La2Ga2Sn in Cmcm, 119Sn Mössbauer spectrum by r2SCAN → isomer shift at Sn nuclei (CaSnO3 or SnO2 standard) 1.86 mm/s, quadrupole splitting ΔEQ of Sn 0.94 mm/s, tin electric field gradient (Vzz) -10.9 ×10²¹ V/m², tin electric field gradient (EFG) asymmetry parameter 0.50
Y3ZnAl3Sn2 in P-62m, Sn-119 Mossbauer data by r2SCAN → isomer shift at Sn nuclei (CaSnO3 or SnO2 standard) 1.78 mm/s, quadrupole splitting ΔEQ of Sn 1.13 mm/s, tin electric field gradient (Vzz) -13.6 ×10²¹ V/m², tin electric field gradient (EFG) asymmetry parameter 0.00
L21 Fe2VSn, Sn-119 Mossbauer data by r2SCAN → isomer shift at Sn nuclei (CaSnO3 or SnO2 standard) 1.20 mm/s, quadrupole splitting ΔEQ of Sn 0.02 mm/s, tin electric field gradient (Vzz) -0.21 ×10²¹ V/m², tin electric field gradient (EFG) asymmetry parameter 0.00
Sr2InSn in P4/mmm, Sn-119 Mossbauer data by r2SCAN → isomer shift at Sn nuclei (CaSnO3 or SnO2 standard) 2.23 mm/s, quadrupole splitting ΔEQ of Sn -0.27 mm/s, tin electric field gradient (Vzz) 3.21 ×10²¹ V/m², tin electric field gradient (EFG) asymmetry parameter 0.00
Zr5Sn3Se in P63/mcm, Sn-119 Mossbauer data by r2SCAN → isomer shift at Sn nuclei (CaSnO3 or SnO2 standard) 1.69 mm/s, quadrupole splitting ΔEQ of Sn -1.04 mm/s, tin electric field gradient (Vzz) 12.1 ×10²¹ V/m², tin electric field gradient (EFG) asymmetry parameter 0.52
Lu2SnAt2 in R-3m, Sn-119 Mossbauer data by r2SCAN+rVV10 → isomer shift at Sn nuclei (CaSnO3 or SnO2 standard) 1.79 mm/s, quadrupole splitting ΔEQ of Sn -0.03 mm/s, tin electric field gradient (Vzz) 0.37 ×10²¹ V/m², tin electric field gradient (EFG) asymmetry parameter 0.00
BaSn2F11 in Cmmm, 119Sn Mössbauer spectrum by r2SCAN → isomer shift at Sn nuclei (CaSnO3 or SnO2 standard) -0.25 mm/s, quadrupole splitting ΔEQ of Sn -1.65 mm/s, tin electric field gradient (Vzz) 19.9 ×10²¹ V/m², tin electric field gradient (EFG) asymmetry parameter 0.04
Sr2SnGeSe5 in Cmc21, Sn-119 Mossbauer data by r2SCAN+rVV10 → isomer shift at Sn nuclei (CaSnO3 or SnO2 standard) 3.36 mm/s, quadrupole splitting ΔEQ of Sn 0.64 mm/s, tin electric field gradient (Vzz) -7.71 ×10²¹ V/m², tin electric field gradient (EFG) asymmetry parameter 0.03
LaMgAu4Sn2 in R-3m, Sn-119 Mossbauer data by r2SCAN → isomer shift at Sn nuclei (CaSnO3 or SnO2 standard) 1.98 mm/s, quadrupole splitting ΔEQ of Sn -0.20 mm/s, tin electric field gradient (Vzz) 2.38 ×10²¹ V/m², tin electric field gradient (EFG) asymmetry parameter 0.00
Sr2Ir4SnGe3 in P-4m2, Sn-119 Mossbauer data by r2SCAN → isomer shift at Sn nuclei (CaSnO3 or SnO2 standard) 1.62 mm/s, quadrupole splitting ΔEQ of Sn 0.95 mm/s, tin electric field gradient (Vzz) -11.4 ×10²¹ V/m², tin electric field gradient (EFG) asymmetry parameter 0.00
AgScSnS3 in Pnma, Sn-119 Mossbauer data by r2SCAN → isomer shift at Sn nuclei (CaSnO3 or SnO2 standard) 2.75 mm/s, quadrupole splitting ΔEQ of Sn 1.34 mm/s, tin electric field gradient (Vzz) -16.0 ×10²¹ V/m², tin electric field gradient (EFG) asymmetry parameter 0.30
Ni3Sn(PO4)4 in Pm, Sn-119 Mossbauer data by r2SCAN → isomer shift at Sn nuclei (CaSnO3 or SnO2 standard) -0.06 mm/s, quadrupole splitting ΔEQ of Sn -0.71 mm/s, tin electric field gradient (Vzz) 7.83 ×10²¹ V/m², tin electric field gradient (EFG) asymmetry parameter 0.75
Y6Sn2BiSe3 in C2/m, Sn-119 Mossbauer data by r2SCAN+rVV10 → isomer shift at Sn nuclei (CaSnO3 or SnO2 standard) 1.88 mm/s, quadrupole splitting ΔEQ of Sn 0.04 mm/s, tin electric field gradient (Vzz) -0.50 ×10²¹ V/m², tin electric field gradient (EFG) asymmetry parameter 0.38
BaSn2F10 in C2/c, Sn-119 Mossbauer data by r2SCAN → isomer shift at Sn nuclei (CaSnO3 or SnO2 standard) -0.26 mm/s, quadrupole splitting ΔEQ of Sn 0.75 mm/s, tin electric field gradient (Vzz) -8.36 ×10²¹ V/m², tin electric field gradient (EFG) asymmetry parameter 0.73
K2SnSeS in P21/m, Sn-119 Mossbauer data by r2SCAN+rVV10 → isomer shift at Sn nuclei (CaSnO3 or SnO2 standard) 2.51 mm/s, quadrupole splitting ΔEQ of Sn 1.63 mm/s, tin electric field gradient (Vzz) -19.2 ×10²¹ V/m², tin electric field gradient (EFG) asymmetry parameter 0.39
Ba2Au2Sn in C2/c, Sn-119 Mossbauer data by r2SCAN → isomer shift at Sn nuclei (CaSnO3 or SnO2 standard) 1.97 mm/s, quadrupole splitting ΔEQ of Sn -0.94 mm/s, tin electric field gradient (Vzz) 11.2 ×10²¹ V/m², tin electric field gradient (EFG) asymmetry parameter 0.29
SrAu10Sn in Pmmm, Sn-119 Mossbauer data by r2SCAN → isomer shift at Sn nuclei (CaSnO3 or SnO2 standard) 3.26 mm/s, quadrupole splitting ΔEQ of Sn -0.79 mm/s, tin electric field gradient (Vzz) 9.15 ×10²¹ V/m², tin electric field gradient (EFG) asymmetry parameter 0.49
Sr2PdSn2O8 in C2/m, 119Sn Mössbauer spectrum by r2SCAN → isomer shift at Sn nuclei (CaSnO3 or SnO2 standard) 0.33 mm/s, quadrupole splitting ΔEQ of Sn -0.85 mm/s, tin electric field gradient (Vzz) 9.83 ×10²¹ V/m², tin electric field gradient (EFG) asymmetry parameter 0.50
TlBiSnBr6 in P42nm, 119Sn Mössbauer spectrum by r2SCAN+rVV10 → isomer shift at Sn nuclei (CaSnO3 or SnO2 standard) 4.11 mm/s, quadrupole splitting ΔEQ of Sn 0.19 mm/s, tin electric field gradient (Vzz) -2.03 ×10²¹ V/m², tin electric field gradient (EFG) asymmetry parameter 0.83
AcZnSnH in P3m1, Sn-119 Mossbauer data by r2SCAN → isomer shift at Sn nuclei (CaSnO3 or SnO2 standard) 1.69 mm/s, quadrupole splitting ΔEQ of Sn 0.57 mm/s, tin electric field gradient (Vzz) -6.86 ×10²¹ V/m², tin electric field gradient (EFG) asymmetry parameter 0.00
Ag7In2Sn2 in C2/m, Sn-119 Mossbauer data by r2SCAN → isomer shift at Sn nuclei (CaSnO3 or SnO2 standard) 2.47 mm/s, quadrupole splitting ΔEQ of Sn 0.63 mm/s, tin electric field gradient (Vzz) -7.35 ×10²¹ V/m², tin electric field gradient (EFG) asymmetry parameter 0.47
In8GaSn2 in Immm, 119Sn Mössbauer spectrum by r2SCAN → isomer shift at Sn nuclei (CaSnO3 or SnO2 standard) 2.65 mm/s, quadrupole splitting ΔEQ of Sn -0.25 mm/s, tin electric field gradient (Vzz) 2.67 ×10²¹ V/m², tin electric field gradient (EFG) asymmetry parameter 0.94
Y4Sn2Ge in C2/m, Sn-119 Mossbauer data by r2SCAN → isomer shift at Sn nuclei (CaSnO3 or SnO2 standard) 1.84 mm/s, quadrupole splitting ΔEQ of Sn -1.63 mm/s, tin electric field gradient (Vzz) 19.0 ×10²¹ V/m², tin electric field gradient (EFG) asymmetry parameter 0.46
NiSnAs in Pmn21, Sn-119 Mossbauer data by r2SCAN → isomer shift at Sn nuclei (CaSnO3 or SnO2 standard) 2.24 mm/s, quadrupole splitting ΔEQ of Sn 0.97 mm/s, tin electric field gradient (Vzz) -11.6 ×10²¹ V/m², tin electric field gradient (EFG) asymmetry parameter 0.05